Calculated properties

The reaction [C2H3O2]* + Hf(MeCp)2Me2 → Me* + [C2H3O2]Hf(MeCp)2Me* (Hf(MeCp)2Me2 = dimethylbis(methylcyclopentadienyl)hafnium) at a full inhibitor layer of acetic acid (bound by AcOH + OH* → C2H3O2* + H2O; 6.7 per nm²), less one molecule per cell, on amorphous HfO2 film surface with an areal OH density of 6.7/nm² (1.19 nm² cell, gas at 10 Pa) was studied in transition-state theory on HSE06-D3(BJ)//r2SCAN+rVV10 (remark: not checked against measurements; one patch of a glass that a learned potential made; the product can fall back, so it assumes a further step that takes 1 s; with estimated vibrations), where its log10 of the net rate per site in s⁻¹, ignoring competing reactions (150 °C) equals -21.6, its log10 of the net rate per site in s⁻¹, ignoring competing reactions (250 °C) equals -20.4 and its log10 of the net rate per site in s⁻¹, ignoring competing reactions (350 °C) equals -19.5. Within transition-state theory on r2SCAN+rVV10, the reaction [C4H10O2Si]H* + MoCl5 → [C4H10O2Si]MoCl4* + HCl at a full inhibitor layer of butyltrihydroxysilane (bound by Si(nBu)(OH)3 + H* → SiC4H11O2* + H2O; 2.8 per nm²), less one molecule per cell, on amorphous SiO2 film surface with an areal OH density of 4.1/nm² (1.45 nm² cell, gas at 10 Pa) (remark: not checked against measurements; an unconfirmed saddle; one patch of a glass that a learned potential made; the separated products may be too high; the slab has a lower form; with estimated vibrations) is found to have a log10 of the net rate per site in s⁻¹, ignoring competing reactions (250 °C) of 2.3, a log10 of the net rate per site in s⁻¹, ignoring competing reactions (400 °C) of 1.7 and a log10 of the net rate per site in s⁻¹, ignoring competing reactions (550 °C) of 1.4. The reaction [C4H9S]* + Ru(chd)(CO)3 → [C4H9S]Ru(chd)(CO)2* + CO (Ru(chd)(CO)3 = tricarbonyl(1,3-cyclohexadiene)ruthenium) at a full inhibitor layer of butanethiol (bound by BuSH → C4H9S* + ½ H2; 5.6 per nm²), less one molecule per cell, on bare (100) face of TiN (1.78 nm² cell, gas at 10 Pa) was studied in transition-state theory on rev-vdW-DF2//r2SCAN+rVV10 (remark: not checked against measurements; a higher saddle may lie on the way; an unconfirmed saddle; other bonds change too; the reference layer relaxed to a lower form; with estimated vibrations), where its log10 of the net rate per site in s⁻¹, ignoring competing reactions (150 °C) equals -32.4, its log10 of the net rate per site in s⁻¹, ignoring competing reactions (250 °C) equals -26.7 and its log10 of the net rate per site in s⁻¹, ignoring competing reactions (350 °C) equals -22.9. The reaction SiH2(NEt2)2 → C8H21N2Si* + H* (by C-H scission; SiH2(NEt2)2 = bis(diethylamino)silane) at a full inhibitor layer of aniline (bound by aniline → C6H6N* + ½ H2; 2.6 per nm²) on clean (110) facet of Mo (1.54 nm² cell, gas at 10 Pa) was studied in transition-state theory on rev-vdW-DF2//r2SCAN+rVV10 (remark: not checked against measurements; assumes that the H is carried off; with estimated vibrations), where its log10 of the net rate per site in s⁻¹, ignoring competing reactions (150 °C) equals -26.1, its log10 of the net rate per site in s⁻¹, ignoring competing reactions (250 °C) equals -21.8 and its log10 of the net rate per site in s⁻¹, ignoring competing reactions (350 °C) equals -18.8. Within transition-state theory on HSE06-D3(BJ)//r2SCAN+rVV10, the reaction [C5H7O2]* + Ru(C6H6)(chd) → [C5H7O2]Ru(C6H6)* + chd (Ru(C6H6)(chd) = (benzene)(1,3-cyclohexadiene)ruthenium) at a full inhibitor layer of acetylacetone (enol) (bound by Hacac + NH2* → C5H7O2* + NH3; 3.4 per nm²), less one molecule per cell, on amorphous Si3N4 with 4.3×10¹⁴ cm⁻² NH2 and 4.3×10¹⁴ cm⁻² NH (1.16 nm² cell, gas at 10 Pa) (remark: not checked against measurements; from a constrained structure, not a true saddle; its edge-sharing tetrahedra may be unusually reactive; one patch of a glass that a learned potential made; the slab has a lower form; the true top may be higher; with estimated vibrations) is found to have a log10 of the net rate per site in s⁻¹, ignoring competing reactions (150 °C) of -28.2, a log10 of the net rate per site in s⁻¹, ignoring competing reactions (250 °C) of -22.9 and a log10 of the net rate per site in s⁻¹, ignoring competing reactions (350 °C) of -19.4. The reaction O-[C6H15Si]* + MoO2Cl2 → O-MoOCl2(O[C6H15Si])* at a full inhibitor layer of butyl(dimethylamino)dimethylsilane (bound by SiMe2(nBu)(NMe2) + H* → SiC6H15* + C2H7N; 2.7 per nm²), less one molecule per cell, on amorphous Al2O3 film surface with an areal OH density of 7.2/nm² (1.11 nm² cell, gas at 10 Pa) was studied in transition-state theory on HSE06-D3(BJ)//r2SCAN+rVV10 (remark: not checked against measurements; an unconfirmed saddle; one patch of a glass that a learned potential made; the product can fall back, so it assumes a further step that takes 1 s; the reference layer relaxed to a lower form; the slab has a lower form; with estimated vibrations), where its log10 of the net rate per site in s⁻¹, ignoring competing reactions (250 °C) equals -3.0, its log10 of the net rate per site in s⁻¹, ignoring competing reactions (400 °C) equals -4.1 and its log10 of the net rate per site in s⁻¹, ignoring competing reactions (550 °C) equals -5.9. The reaction Mo(NMe2)4 → Mo(NMe2)3* + NMe2* (with one of the surface's OH2 pulled off it and onto the Mo in the product's settled form; Mo(NMe2)4 = tetrakis(dimethylamido)molybdenum) on amorphous Ta2O5 with 4.7 OH per nm² (1.27 nm² cell, gas at 10 Pa) was studied in transition-state theory on r2SCAN+rVV10 (remark: this method missed its lab check on sticking probabilities; an upper limit; crowded by its periodic images; from a constrained structure, not a true saddle; one patch of a glass that a learned potential made; the product can fall back, so it assumes a further step that takes 1 s; the slab has a lower form; with estimated vibrations), where its log10 of the net rate per site in s⁻¹, ignoring competing reactions (150 °C) equals 1.4, its log10 of the net rate per site in s⁻¹, ignoring competing reactions (250 °C) equals -1.7, its log10 of the net rate per site in s⁻¹, ignoring competing reactions (350 °C) equals -3.8 and its log10 of the net rate per site in s⁻¹, ignoring competing reactions (450 °C) equals -5.4. The reaction [C6H6N]* + HfCl4 → Cl* + [C6H6N]HfCl3 at a full inhibitor layer of aniline (bound by aniline + OH* → C6H6N* + H2O; 4.3 per nm²), less one molecule per cell, on amorphous InGaZnO4 film surface with an areal OH density of 6.9/nm² (1.16 nm² cell, gas at 10 Pa) was studied in transition-state theory on rev-vdW-DF2//r2SCAN+rVV10 (remark: not checked against measurements; from a constrained structure, not a true saddle; one patch of a glass that a learned potential made; the separated products may be too high; the slab has a lower form; with estimated vibrations), where its log10 of the net rate per site in s⁻¹, ignoring competing reactions (150 °C) equals -1.2, its log10 of the net rate per site in s⁻¹, ignoring competing reactions (250 °C) equals -1.4 and its log10 of the net rate per site in s⁻¹, ignoring competing reactions (350 °C) equals -1.5. The reaction HfCp(OMe)3 → C8H13HfO3* + H* (by C-H scission; HfCp(OMe)3 = (cyclopentadienyl)trimethoxohafnium) at a full inhibitor layer of acetylacetone (enol) (bound by Hacac → C5H7O2* + ½ H2; 2.5 per nm²), less one molecule per cell, on clean (0001) facet of Ru (1.57 nm² cell, gas at 10 Pa) was studied in transition-state theory on rev-vdW-DF2//r2SCAN+rVV10 (remark: not checked against measurements; an unconfirmed saddle; assumes that the H is carried off; other bonds change too; with estimated vibrations), where its log10 of the net rate per site in s⁻¹, ignoring competing reactions (150 °C) equals -2.3, its log10 of the net rate per site in s⁻¹, ignoring competing reactions (250 °C) equals -3.1 and its log10 of the net rate per site in s⁻¹, ignoring competing reactions (350 °C) equals -3.5. Within transition-state theory on rev-vdW-DF2//r2SCAN+rVV10, the reaction MoO2Cl2 → MoO2Cl* + Cl* at a full inhibitor layer of trimethoxy(propyl)silane (bound by Si(nPr)(OMe)3 → SiC5H13O2* + CH2O* + ½ H2; 2.0 per nm²), less one molecule per cell, on clean (110) facet of W (1.48 nm² cell, gas at 10 Pa) (remark: not checked against measurements; a higher saddle may lie on the way; from a constrained structure, not a true saddle; the reference layer relaxed to a lower form; with estimated vibrations) is found to have a log10 of the net rate per site in s⁻¹, ignoring competing reactions (250 °C) of 4.2, a log10 of the net rate per site in s⁻¹, ignoring competing reactions (400 °C) of 4.2 and a log10 of the net rate per site in s⁻¹, ignoring competing reactions (550 °C) of 4.1. Within transition-state theory on optB88-vdW//r2SCAN+rVV10, the reaction Zr(NMe2)4 → C8H23N4Zr* + H* (by C-H scission; Zr(NMe2)4 = tetrakis(dimethylamido)zirconium) on clean (111) facet of Cu (0.88 nm² cell, gas at 10 Pa) (remark: r2SCAN+rVV10 missed its lab check on sticking probabilities; assumes that the H is carried off; crowded by its periodic images; with estimated vibrations) is found to have a log10 of the net rate per site in s⁻¹, ignoring competing reactions (150 °C) of 4.2, a log10 of the net rate per site in s⁻¹, ignoring competing reactions (250 °C) of 4.1, a log10 of the net rate per site in s⁻¹, ignoring competing reactions (350 °C) of 3.3 and a log10 of the net rate per site in s⁻¹, ignoring competing reactions (450 °C) of 2.3. The reaction Ru(tmm)(CO)3 → Ru(tmm)(CO)2* + CO (Ru(tmm)(CO)3 = tricarbonyl(trimethylenemethane)ruthenium) at a full inhibitor layer of butylphosphonic acid (bound by BuPO3H2 + OH* → PC4H10O3* + H2O; 1.4 per nm²) on amorphous WO3 with 4.1 × 10¹⁴ OH/cm² (model of W native oxide) (1.46 nm² cell, gas at 10 Pa) was studied in transition-state theory on rev-vdW-DF2//r2SCAN+rVV10 (remark: not checked against measurements; an unconfirmed saddle; one patch of a glass that a learned potential made; with estimated vibrations), where its log10 of the net rate per site in s⁻¹, ignoring competing reactions (150 °C) equals -14.9, its log10 of the net rate per site in s⁻¹, ignoring competing reactions (250 °C) equals -12.2 and its log10 of the net rate per site in s⁻¹, ignoring competing reactions (350 °C) equals -10.3. The reaction MoO2Br2 → MoO2Br* + Br* (with one of the surface's OH pulled off it and onto the Mo) on Cu2O(100) with bridging OH at an areal density of 5.6/nm², standing in for copper's native oxide (1.43 nm² cell, gas at 10 Pa) was studied in transition-state theory on r2SCAN+rVV10 (remark: this method missed its lab check on sticking probabilities; an electron probably moves on adsorption; the product can fall back, so it assumes a further step that takes 1 s), where its log10 of the net rate per site in s⁻¹, ignoring competing reactions (150 °C) equals 4.1, its log10 of the net rate per site in s⁻¹, ignoring competing reactions (250 °C) equals 3.5, its log10 of the net rate per site in s⁻¹, ignoring competing reactions (350 °C) equals 1.1 and its log10 of the net rate per site in s⁻¹, ignoring competing reactions (450 °C) equals -0.9.